Calculated properties

Compound & Space group & Functional & Remark & Result \\
\hline
Hf$_{6}$PtSe$_{2}$ & #189 & PET-MAD-S 1.6 (machine-learned potential) & - & polycrystalline shear modulus in the Voigt-Reuss-Hill approximation 62.46 GPa; E$_{Hill}$ 162.8 GPa; elastic stiffness constant C$_{11}$ 207.2 GPa; elastic stiffness constant C$_{12}$ 91.23 GPa; elastic stiffness constant C$_{13}$ 107.5 GPa; elastic stiffness constant C$_{33}$ 213.4 GPa \\
TiFeIrGa & #216 & MACE-MPA-0 (machine-learned potential) & - & polycrystalline shear modulus in the Voigt-Reuss-Hill approximation 86.22 GPa; E$_{Hill}$ 225.9 GPa; elastic stiffness constant C$_{11}$ 276.2 GPa; elastic stiffness constant C$_{12}$ 159.6 GPa; elastic stiffness constant C$_{44}$ 112.0 GPa; Poisson's ratio (Voigt–Reuss–Hill average) 0.310 \\
InAl$_{3}$P$_{4}$ & #25 & r2SCAN & - & polycrystalline shear modulus in the Voigt-Reuss-Hill approximation 47.16 GPa; E$_{Hill}$ 119.4 GPa; Poisson's ratio (Voigt–Reuss–Hill average) 0.266; Vickers hardness predicted by an empirical model 7.121 GPa; longitudinal wave speed c$_{L}$ in a polycrystal 6.948 km s⁻¹; transverse elastic wave velocity in the polycrystal 3.923 km s⁻¹ \\
Ni$_{2}$Pd$_{4}$Ge$_{3}$ & #38 & MACE-MPA-0 (machine-learned potential) & - & polycrystalline shear modulus in the Voigt-Reuss-Hill approximation 27.58 GPa; E$_{Hill}$ 77.69 GPa; maximum phonon frequency at Γ (simulation cell) 252.6 cm-1; E$_{mix}$ (ref. Pd$_{2}$Ge and Ni$_{2}$Ge, both P-62m) 70.54 meV atom⁻¹; Poisson's ratio (Voigt–Reuss–Hill average) 0.409; longitudinal wave speed c$_{L}$ in a polycrystal 4.287 km s⁻¹ \\
NbIrPb & #216 & SevenNet-0 (machine-learned potential) & - & polycrystalline shear modulus in the Voigt-Reuss-Hill approximation 19.99 GPa; E$_{Hill}$ 57.26 GPa; elastic stiffness constant C$_{11}$ 178.9 GPa; elastic stiffness constant C$_{12}$ 122.5 GPa; elastic stiffness constant C$_{44}$ 15.85 GPa; Poisson's ratio (Voigt–Reuss–Hill average) 0.432 \\
Hf$_{2}$Ti$_{3}$Ge$_{4}$ & #14 & PET-OMAD-S (machine-learned potential) & - & polycrystalline shear modulus in the Voigt-Reuss-Hill approximation 80.46 GPa; E$_{Hill}$ 200.2 GPa; Poisson's ratio (Voigt–Reuss–Hill average) 0.244; longitudinal wave speed c$_{L}$ in a polycrystal 5.174 km s⁻¹; transverse elastic wave velocity in the polycrystal 3.009 km s⁻¹; elastic Debye temperature θ$_{D}$ 391.0 K \\
CuBiO$_{3}$ & #14 & MACE-MPA-0 (machine-learned potential) & - & polycrystalline shear modulus in the Voigt-Reuss-Hill approximation 25.78 GPa; E$_{Hill}$ 63.99 GPa; Poisson's ratio (Voigt–Reuss–Hill average) 0.241; longitudinal wave speed c$_{L}$ in a polycrystal 3.227 km s⁻¹; transverse elastic wave velocity in the polycrystal 1.885 km s⁻¹; elastic Debye temperature θ$_{D}$ 254.2 K \\
Mg$_{2}$Sc$_{2}$Co & #139 & PET-OMat-S (machine-learned potential) & - & polycrystalline shear modulus in the Voigt-Reuss-Hill approximation 30.52 GPa; E$_{Hill}$ 76.63 GPa; elastic stiffness constant C$_{11}$ 113.7 GPa; elastic stiffness constant C$_{12}$ 20.78 GPa; elastic stiffness constant C$_{13}$ 38.44 GPa; elastic stiffness constant C$_{33}$ 60.33 GPa \\
Mg$_{6}$Y$_{6}$Rh$_{2}$Ag$_{2}$ZnAu & #174 & PET-MAD-S 1.6 (machine-learned potential) & - & polycrystalline shear modulus in the Voigt-Reuss-Hill approximation 23.97 GPa; E$_{Hill}$ 63.63 GPa; elastic stiffness constant C$_{11}$ 86.19 GPa; elastic stiffness constant C$_{12}$ 39.23 GPa; elastic stiffness constant C$_{13}$ 56.32 GPa; elastic stiffness constant C$_{33}$ 78.20 GPa \\
Zr$_{5}$Sc$_{3}$Si & #42 & MACE-MPA-0 (machine-learned potential) & - & polycrystalline shear modulus in the Voigt-Reuss-Hill approximation 36.09 GPa; E$_{Hill}$ 94.25 GPa; maximum phonon frequency at Γ (simulation cell) 227.1 cm-1; E$_{mix}$ (ref. Sc$_{8}$Si and Zr$_{8}$Si, both I4/mmm) -5.390 meV atom⁻¹; Poisson's ratio (Voigt–Reuss–Hill average) 0.306; longitudinal wave speed c$_{L}$ in a polycrystal 4.931 km s⁻¹ \\
Ga$_{3}$SiCP$_{3}$ & #6 & PBEsol & - & polycrystalline shear modulus in the Voigt-Reuss-Hill approximation 66.93 GPa; E$_{Hill}$ 165.4 GPa; maximum phonon frequency at Γ (simulation cell) 596.7 cm-1; Poisson's ratio (Voigt–Reuss–Hill average) 0.236; Vickers hardness predicted by an empirical model 10.11 GPa; longitudinal wave speed c$_{L}$ in a polycrystal 6.829 km s⁻¹ \\
Lu2V3O8 & C2/m & SevenNet-0 (machine-learned potential) & - & polycrystalline shear modulus in the Voigt-Reuss-Hill approximation 46.91 GPa; E$_{Hill}$ 127.7 GPa; maximum phonon frequency at Γ (simulation cell) 614.5 cm-1; Poisson's ratio (Voigt–Reuss–Hill average) 0.361; longitudinal wave speed c$_{L}$ in a polycrystal 5.684 km s⁻¹; transverse elastic wave velocity in the polycrystal 2.650 km s⁻¹ \\
MgHg$_{2}$STe$_{2}$ & #1 & HSE06 & - & polycrystalline shear modulus in the Voigt-Reuss-Hill approximation 15.71 GPa; E$_{Hill}$ 42.07 GPa; Poisson's ratio (Voigt–Reuss–Hill average) 0.339; longitudinal wave speed c$_{L}$ in a polycrystal 3.196 km s⁻¹; transverse elastic wave velocity in the polycrystal 1.577 km s⁻¹; elastic Debye temperature θ$_{D}$ 167.4 K \\
In$_{5}$AsP$_{3}$Sb & #1 & MACE-MPA-0 (machine-learned potential) & - & polycrystalline shear modulus in the Voigt-Reuss-Hill approximation 23.69 GPa; E$_{Hill}$ 62.56 GPa; maximum phonon frequency at Γ (simulation cell) 310.3 cm-1; E$_{mix}$ (ref. In$_{5}$As$_{4}$Sb and In$_{5}$P$_{4}$Sb, both I-4) -2.131 meV atom⁻¹; Poisson's ratio (Voigt–Reuss–Hill average) 0.320; Vickers hardness predicted by an empirical model 3.577 GPa \\
Pb$_{4}$Sn$_{4}$Se$_{2}$Te$_{3}$S$_{3}$ & #12 & PET-OMAD-S (machine-learned potential) & - & polycrystalline shear modulus in the Voigt-Reuss-Hill approximation 24.54 GPa; E$_{Hill}$ 62.88 GPa; maximum phonon frequency at Γ (simulation cell) 184.3 cm-1; Poisson's ratio (Voigt–Reuss–Hill average) 0.281; longitudinal wave speed c$_{L}$ in a polycrystal 3.361 km s⁻¹; transverse elastic wave velocity in the polycrystal 1.854 km s⁻¹ \\
Ir$_{4}$YBiO$_{12}$ & #12 & PBEsol & doubtful & polycrystalline shear modulus in the Voigt-Reuss-Hill approximation 53.57 GPa; E$_{Hill}$ 143.1 GPa; maximum phonon frequency at Γ (simulation cell) 646.9 cm-1; E$_{mix}$ (ref. Ir$_{2}$BiO$_{6}$ and Ir$_{2}$YO$_{6}$, both P-31m) -2.846 meV atom⁻¹; Poisson's ratio (Voigt–Reuss–Hill average) 0.336; longitudinal wave speed c$_{L}$ in a polycrystal 4.806 km s⁻¹ \\
TiSi$_{6}$C$_{7}$ & #44 & PBEsol & - & polycrystalline shear modulus in the Voigt-Reuss-Hill approximation 134.5 GPa; E$_{Hill}$ 333.0 GPa; Poisson's ratio (Voigt–Reuss–Hill average) 0.238 \\
Na$_{2}$CdSiSe$_{4}$ & #82 & PET-MAD-S 1.6 (machine-learned potential) & - & polycrystalline shear modulus in the Voigt-Reuss-Hill approximation 7.47 GPa; E$_{Hill}$ 20.50 GPa; elastic stiffness constant C$_{11}$ 52.81 GPa; elastic stiffness constant C$_{12}$ 24.51 GPa; elastic stiffness constant C$_{13}$ 27.50 GPa; elastic stiffness constant C$_{33}$ 23.61 GPa \\
Ru7Ir5 & P3m1 & PET-MAD-S 1.6 (machine-learned potential) & - & polycrystalline shear modulus in the Voigt-Reuss-Hill approximation 147.9 GPa; E$_{Hill}$ 374.1 GPa; elastic stiffness constant C$_{11}$ 487.6 GPa; elastic stiffness constant C$_{12}$ 151.2 GPa; elastic stiffness constant C$_{13}$ 144.7 GPa; elastic stiffness constant C$_{33}$ 530.2 GPa \\
gallium monotelluride & #166 & r²SCAN+D3(BJ) & - & polycrystalline shear modulus in the Voigt-Reuss-Hill approximation 17.02 GPa; E$_{Hill}$ 41.76 GPa; elastic stiffness constant C$_{11}$ 77.52 GPa; elastic stiffness constant C$_{12}$ 20.08 GPa; elastic stiffness constant C$_{13}$ 8.46 GPa; elastic stiffness constant C$_{33}$ 29.39 GPa \\
YSc$_{4}$Al$_{3}$N$_{8}$ & #160 & SevenNet-l3i5+D3(BJ) (machine-learned potential) & - & polycrystalline shear modulus in the Voigt-Reuss-Hill approximation 116.1 GPa; E$_{Hill}$ 294.2 GPa; elastic stiffness constant C$_{11}$ 359.9 GPa; elastic stiffness constant C$_{12}$ 147.5 GPa; elastic stiffness constant C$_{13}$ 108.7 GPa; elastic stiffness constant C$_{33}$ 448.1 GPa \\
Pd$_{4}$Ge$_{4}$SeS$_{3}$ & #1 & PET-OMat-S (machine-learned potential) & - & polycrystalline shear modulus in the Voigt-Reuss-Hill approximation 48.77 GPa; E$_{Hill}$ 126.5 GPa; maximum phonon frequency at Γ (simulation cell) 312.4 cm-1; E$_{mix}$ (ref. PdGeS and PdGeSe, both Pca21) 6.073 meV atom⁻¹; Poisson's ratio (Voigt–Reuss–Hill average) 0.297; longitudinal wave speed c$_{L}$ in a polycrystal 4.967 km s⁻¹ \\
Sr$_{2}$PdGa$_{3}$ & #187 & PET-MAD-S 1.6 (machine-learned potential) & - & polycrystalline shear modulus in the Voigt-Reuss-Hill approximation 28.97 GPa; E$_{Hill}$ 73.30 GPa; elastic stiffness constant C$_{11}$ 109.6 GPa; elastic stiffness constant C$_{12}$ 42.01 GPa; elastic stiffness constant C$_{13}$ 29.22 GPa; elastic stiffness constant C$_{33}$ 66.62 GPa \\
Mn$_{3}$Sn$_{2}$ & #166 & MACE-MPA-0 (machine-learned potential) & not the ground state & polycrystalline shear modulus in the Voigt-Reuss-Hill approximation 42.63 GPa; E$_{Hill}$ 99.78 GPa; elastic stiffness constant C$_{11}$ 124.6 GPa; elastic stiffness constant C$_{12}$ 35.22 GPa; elastic stiffness constant C$_{13}$ 5.78 GPa; elastic stiffness constant C$_{33}$ 115.1 GPa \\